cubic Laves phase HfZn2 was studied in RPBE//rev-vdW-DF2 (remark: only collinear orders in a small cell were searched), where its total magnetization per formula unit equals 0.83 μ_B and its largest site-resolved magnetic moment equals 0.68 μ_B.